Simulation summary

formula  space group  case  method  remark  result
TaN  P-62m  Ge interstitial migration  optB86b-vdW on r2SCAN geometries  not checked against measurements; may not be converged with the cell's size  dissolution energy of Ge at the rate-limiting saddle point (reference: bulk germanium) 11.20 eV
SiC (polytype 3C, space group F-43m, dopant Mn, C-site dopant occupancy 3.12%, concentration 1.5×10²¹ cm⁻³)  -  periodic neutral doping, host r2SCAN lattice, single mirror plane at the site, without spin-orbit coupling  DFT (r2SCAN)  not checked against measurements; another form is close in energy, and other methods may prefer it; the valence band edge is ill-defined  calculated mean energy of the second-lowest minority-spin Mn d level in the gap (above the valence band edge) 1.05 eV; calculated bottom of the second-lowest minority-spin Mn d level in the gap (above the valence band edge) 0.900 eV; calculated top of the second-lowest minority-spin Mn d level in the gap (above the valence band edge) 1.10 eV; filling of the second-lowest minority-spin Mn d level in the gap 100 %; share on Mn of the second-lowest minority-spin Mn d level in the gap 62 %
amorphous oxide of In and Ga in the atomic ratio 2:1  -  O atom (bonded to 2 In and 1 Ga; 3.80 Å from the defect) at interstitial H (charge -1; as a hydroxyl; nearest metals Ga at 2.5 Å, In at 2.6 Å, In at 2.7 Å, Ga at 2.8 Å and In at 3.5 Å)  DFT (r2SCAN)  such values missed their lab check; a learned potential made the glass; it may ionize in a larger cell; metals trap two of the electrons, and in HSE06 such forms are almost never as stable as charge +1; the sign means little, as η is near 1  ¹⁷O quadrupole coupling constant (C_Q) -4.73 MHz; quadrupole asymmetry parameter η 0.94
gaseous GeH3NH2  -  -  ωB97X-D3(BJ)  -  permanent dipole moment 1.13 D
chlorine adatom layer on the aluminum-terminated Ni2Al3(10-11) surface  -  1.21 nm² of surface per periodic cell  rev-vdW-DF2  -  φ (coverage 0.8 nm⁻²) 4.06 eV; mean net charge per adsorbate from Bader analysis, coverage 0.8 per nm² -0.88 e; φ (coverage 4.1 nm⁻²) 4.84 eV; mean net charge per adsorbate from Bader analysis, coverage 4.1 per nm² -0.85 e; φ (coverage 5.8 nm⁻²) 5.05 eV; mean net charge per adsorbate from Bader analysis, coverage 5.8 per nm² -0.83 e
Ir(111), with a quarter layer of O in fcc hollows (2×2)  -  band of the bend of CH bonded to two C and Ru (mixed with the bend of CH bonded to two C and Ir; the 3rd highest in wavenumber of 6 such; 3 modes per cell) at the reacting site after the step RuCp2 → Ru(C5H5)* + C5H5*, 1.0 nm² cell  DFT-PBEsol  not checked against measurements; the product may have lower forms  I_IR per cell (E ⊥ surface) 0.5 km/mol
cubic BN  -  Mo in an interstitial position (Mo_i), charge state q = 0  DFT-PBEsol  from a small supercell, whose images affect the defect strongly  Mo-N bond length (3 nearest N atoms) 2.03 Å; Mo–N bond-stretching force constant (3 nearest N neighbours) 19.2 eV/Å²; d(Mo–N) for the 4th–6th nearest N atoms 2.06 Å; k_stretch(Mo–N) for the 4th–6th nearest N 18.6 eV/Å²
MoCl4 adsorbed on CO-precovered Mo(110) with 10.7 CO per nm²  -  1.12 nm² of surface per periodic cell  r2SCAN+rVV10//rev-vdW-DF2  the same calculation in rev-vdW-DF2 missed its lab check on clean surfaces; it may split as it lands; a ligand has nearly left the adsorbed molecule; an adsorbed state may be short-lived; it binds differently on the clean surface  ΔE_ads relative to the clean surface (positive = weaker adsorption) 4.88 eV
hafnon (HfSiO4)  -  Ti–Si complex (Ti_Hf–Si_Hf), charge +1, spin 1/2, about C1 symmetry, nucleus: O with 1 Si at 1.68 Å and 1 Hf at 2.16 Å, with the most spin  r2SCAN on HSE06 geometries  in a test radical the isotropic part was over 25% off the all-electron value  ¹⁷O Fermi contact term -86.2 MHz; ¹⁷O anisotropic hfi parameter (A∥ − a)/2 -104 MHz
bixbyite In2O3  Ia-3  Zn–Zn complex (Zn_In–Zn_In), most stable geometry for each charge state  hybrid DFT (HSE06)  the pair may not be bound; not checked against measurements  relaxation volume for q = -2, E_F at the VBM -5.0 Å3; relaxation volume in charge state -2 with the Fermi level at the conduction band minimum -16.9 Å3; min. slope of formation energy vs. (001) biaxial tensile strain across orientational variants of the defect, q = -2, E_F = VBM 52 meV/%; maximum dE_f/dε over defect orientations for biaxial tensile strain in the (001) plane, q = -2, E_F at the VBM 58 meV/%; dE_f/dε for uniaxial stress ∥ [110] (ε > 0 in tension, q = -2, E_F = E_VBM, min. over orientations) 9 meV/%; formation energy change per unit tensile strain under [110] uniaxial stress, highest value over orientations, q = -2, E_F at the valence band maximum 26 meV/%
CuCl(110)  -  reaction Cu* + Cl* + C2H6(g) → Cu(C2H5)* + HCl(g) at a top Cu atom (originally bonded to 3 Cl), 1.60 nm² cell  RPBE//r2SCAN+rVV10  not checked against measurements; the whole slab distorted, so it may not be the real surface  ΔE_rxn for the ligand-uptake step 1.82 eV
amorphous Ga2O3  -  O atom (bonded to 4 Ga at 1.88 to 2.25 Å), defect-free, quenched sample 6  HSE06 on r2SCAN geometries  such values missed their lab check; a learned potential made the glass  ¹⁷O quadrupole coupling constant (C_Q) 3.53 MHz
Pb-alloyed RP Sr4Ti3O10 (4 Sr → Pb per 2 f.u.)  -  space group P1, fully optimized lattice, most stable atomic arrangement found  DD-PBE0 on r2SCAN+rVV10 geometries  not checked against measurements; its symmetry isn't settled  calculated electronic band gap 3.15 eV
amorphous In-Ga oxide (In:Ga = 1:5)  -  O atom (neighbours Ga at 1.83 Å (which has 4 O), Ga at 1.90 Å (5 O), In at 2.11 Å (6 O)), defect-free, quenched sample 5, 1 eV broadening, energy scale calibrated to ZnO's measured peak  r2SCAN with a full core hole  such values missed their lab check; a learned potential made the glass  E_onset (O K-edge, σ = 0.25 Mb) 532.45 eV; center of mass of the O K-edge XAS spectrum between 528 and 548 eV 539.04 eV; O K-edge XAS peak position (1st of 4 peaks) 533.8 eV; energy of the 2nd of 4 maxima in the oxygen K-edge X-ray absorption spectrum 537.9 eV; O K-edge absorption peak energy (3rd of 4 peaks) 539.3 eV; 4th peak energy in O K-XANES (of 4 peaks) 545.1 eV
amorphous oxide of Ga and Zn in the atomic ratio 2:1  -  metal with a share of the trapped electrons at an O vacancy (charge 0)  DFT (r2SCAN)  such values missed their lab check; a learned potential made the glass; some sites include a lasting rearrangement of the glass  mean absolute ⁶⁷Zn quadrupolar coupling constant C_Q over 9 sites where that atom is Zn 25.2 MHz; minimum absolute nuclear quadrupole coupling constant C_Q of zinc-67 among 9 sites where that atom is zinc 7.1 MHz; largest absolute ⁶⁷Zn quadrupole coupling constant C_Q among 9 sites occupied by Zn 50.7 MHz; ⁶⁷Zn C_Q magnitude std. dev. (1σ, 9 Zn sites) 13.4 MHz; mean absolute ⁷¹Ga quadrupolar coupling constant C_Q over 52 sites where that atom is Ga 21.5 MHz; minimum absolute ⁷¹Ga quadrupolar coupling constant C_Q among 52 sites where that atom is Ga 10.3 MHz
GaAlSb2  P-4m2  Zr-for-Ga substitution (Zr_Ga), alloy with an ordered atomic arrangement  DD-RSH-CAM  this method missed its lab check  most positive stable charge 1 e; lowest charge state that is stable 0.00 e